First-principles data

transition-state theory on r2SCAN+rVV10 predicts that the reaction Hf(NEtMe)4 → C12H31HfN4* + H* (by C-H scission; Hf(NEtMe)4 = tetrakis(ethylmethylamido)hafnium) at a full inhibitor layer of bis(dimethylamino)dimethylsilane (bound by SiMe2(NMe2)2 → SiC6H17N2* + ½ H2; 1.9 per nm²), less one molecule per cell, on bare Ru(0001) surface (1.57 nm² cell, gas at 10 Pa) (remark: not checked against measurements; assumes that the H is carried off; with estimated vibrations) has a log10 of net reaction events per site per second at 150 °C, disregarding competing reactions of 1.6, a log10 of net reaction events per site per second at 250 °C, disregarding competing reactions of 0.0 and a log10 of net reaction events per site per second at 350 °C, disregarding competing reactions of -1.1.
transition-state theory on optB88-vdW//r2SCAN+rVV10 predicts that the reaction HfCp(NMe2)3 → Hf(C5H5)(NMe2)2* + NMe2* (HfCp(NMe2)3 = (cyclopentadienyl)tris(dimethylamido)hafnium) at a full inhibitor layer of 1,3-dimethylimidazol-2-ylidene (bound by IMe → C5H7N2* + ½ H2; 3.4 per nm²), less one molecule per cell, on bare Cu(111) surface (1.48 nm² cell, gas at 10 Pa) (remark: not checked against measurements; the inhibitors move aside, over an unknown barrier; the product can fall back, so it assumes a further step that takes 1 s; with estimated vibrations) has a log10 of net reaction events per site per second at 150 °C, disregarding competing reactions of -33.7, a log10 of net reaction events per site per second at 250 °C, disregarding competing reactions of -30.6 and a log10 of net reaction events per site per second at 350 °C, disregarding competing reactions of -28.4.
transition-state theory on HSE06-D3(BJ)//r2SCAN+rVV10 predicts that the reaction CH3O3S* + H* → MeSO3H at a full inhibitor layer of methanesulfonic acid (bound by MeSO3H + NH2* → CH3SO3* + NH3; 3.4 per nm²) on a-Si3N4 surface bearing 4.3 NH2 groups and 4.3 NH groups per nm² (1.16 nm² cell) (remark: r2SCAN+rVV10 missed its lab check on layers' densities and losses; a lower path may exist; its edge-sharing tetrahedra may be unusually reactive; one patch of a glass that a learned potential made; the loss may only thin the layer; the slab has a lower form) has a log10 of net reaction events per site per second at 150 °C, disregarding competing reactions of -33.5, a log10 of net reaction events per site per second at 250 °C, disregarding competing reactions of -23.6, a log10 of net reaction events per site per second at 350 °C, disregarding competing reactions of -16.9 and a log10 of net reaction events per site per second at 450 °C, disregarding competing reactions of -12.1.
transition-state theory on r2SCAN+rVV10 predicts that the reaction C6H6N* + NH3 → aniline + NH2* at a full inhibitor layer of aniline (bound by aniline → C6H6N* + ½ H2; 2.0 per nm²) on bare W(110) (1.48 nm² cell, gas at 10 Pa) (remark: this method missed its lab check on layers' densities and losses; a higher saddle may lie on the way; the reference surface relaxed to a lower form) has a log10 of net reaction events per site per second at 150 °C, disregarding competing reactions of -15.4, a log10 of net reaction events per site per second at 250 °C, disregarding competing reactions of -11.1, a log10 of net reaction events per site per second at 350 °C, disregarding competing reactions of -8.2 and a log10 of net reaction events per site per second at 450 °C, disregarding competing reactions of -6.1.
transition-state theory on optB88-vdW//r2SCAN+rVV10 predicts that the reaction OH* + OctPO3H2 → C8H18O3P* + H2O (OctPO3H2 = octylphosphonic acid) on methylated a-SiO2 (SiOCH model) with 2.8 Si-CH3 and 1.4 OH per nm² (2.90 nm² cell, gas at 10 Pa) (remark: r2SCAN+rVV10 missed its lab check on sticking probabilities; one patch of a glass that a learned potential made; the slab may have a lower form) has a log10 of net reaction events per site per second at 150 °C, disregarding competing reactions of 1.5, a log10 of net reaction events per site per second at 250 °C, disregarding competing reactions of 2.5, a log10 of net reaction events per site per second at 350 °C, disregarding competing reactions of 1.4 and a log10 of net reaction events per site per second at 450 °C, disregarding competing reactions of 0.5.
transition-state theory on r2SCAN+rVV10 gives the reaction O-H* + Hf(MeCp)2Me(OMe) → O-Hf(MeCp)2Me* + MeOH (Hf(MeCp)2Me(OMe) = methoxo(methyl)bis(methylcyclopentadienyl)hafnium) at a full inhibitor layer of butanethiol (bound by BuSH + OH* → C4H9S* + H2O; 3.3 per nm²) on amorphous HfO2 film surface with an areal OH density of 6.7/nm² (1.19 nm² cell, gas at 10 Pa) (remark: not checked against measurements; a surface atom is drawn up, over an unknown barrier; an unconfirmed saddle; one patch of a glass that a learned potential made; other bonds change too; the separated products may be too high; with estimated vibrations) a log10 of net reaction events per site per second at 150 °C, disregarding competing reactions of -13.4, a log10 of net reaction events per site per second at 250 °C, disregarding competing reactions of -11.8 and a log10 of net reaction events per site per second at 350 °C, disregarding competing reactions of -10.6.
transition-state theory on optB88-vdW//r2SCAN+rVV10 gives the reaction O-H* + Ru(tmm)(CO)3 → O-Ru(CO)3(tmm·H)* (Ru(tmm)(CO)3 = tricarbonyl(trimethylenemethane)ruthenium) at a full inhibitor layer of trimethoxy(propyl)silane (bound by Si(nPr)(OMe)3 + H* → SiC5H13O2* + CH4O; 1.8 per nm²), less one molecule per cell, on TiN(111) capped by 1 ML O in the next-layer N positions, with one in three O bearing H (1.62 nm² cell, gas at 10 Pa) (remark: not checked against measurements; from a constrained structure, not a true saddle; the product can fall back, so it assumes a further step that takes 1 s; with estimated vibrations) a log10 of net reaction events per site per second at 150 °C, disregarding competing reactions of -3.8, a log10 of net reaction events per site per second at 250 °C, disregarding competing reactions of -5.7 and a log10 of net reaction events per site per second at 350 °C, disregarding competing reactions of -7.0.
transition-state theory on optB88-vdW//r2SCAN+rVV10 gives the reaction HfCp2Cl2 → Hf(C5H5)2Cl* + Cl* (HfCp2Cl2 = dichlorobis(cyclopentadienyl)hafnium) on bare Mo(110) (1.12 nm² cell, gas at 10 Pa) (remark: r2SCAN+rVV10 missed its lab check on sticking probabilities; an upper limit; no saddle was found; with estimated vibrations) a log10 of net reaction events per site per second at 150 °C, disregarding competing reactions of 4.1, a log10 of net reaction events per site per second at 250 °C, disregarding competing reactions of 4.1, a log10 of net reaction events per site per second at 350 °C, disregarding competing reactions of 3.3 and a log10 of net reaction events per site per second at 450 °C, disregarding competing reactions of 1.0.
transition-state theory on optB88-vdW//r2SCAN+rVV10 gives the reaction O-H* + MoO2Cl2 → O-MoO2Cl* + HCl at a full inhibitor layer of butyltrihydroxysilane (bound by Si(nBu)(OH)3 + OH* → SiC4H11O3* + H2O; 3.6 per nm²) on amorphous Al2O3 film surface with an areal OH density of 7.2/nm² (1.11 nm² cell, gas at 10 Pa) (remark: not checked against measurements; from a constrained structure, not a true saddle; one patch of a glass that a learned potential made; the separated products may be too high; the slab has a lower form; with estimated vibrations) a log10 of net reaction events per site per second at 250 °C, disregarding competing reactions of -3.6, a log10 of net reaction events per site per second at 400 °C, disregarding competing reactions of -2.9 and a log10 of net reaction events per site per second at 550 °C, disregarding competing reactions of -2.3.
transition-state theory on optB88-vdW//r2SCAN+rVV10 predicts that the reaction C6H6N* + H2O → aniline + OH* at a full inhibitor layer of aniline (bound by aniline + OH* → C6H6N* + H2O; 2.3 per nm²) on m-ZrO2(-111) hydroxylated with 4.5 bridging OH nm⁻² (1.33 nm² cell, gas at 10 Pa) (remark: r2SCAN+rVV10 missed its lab check on layers' densities and losses) has a log10 of net reaction events per site per second at 150 °C, disregarding competing reactions of 0.3, a log10 of net reaction events per site per second at 250 °C, disregarding competing reactions of 3.6, a log10 of net reaction events per site per second at 350 °C, disregarding competing reactions of 4.1 and a log10 of net reaction events per site per second at 450 °C, disregarding competing reactions of 4.1.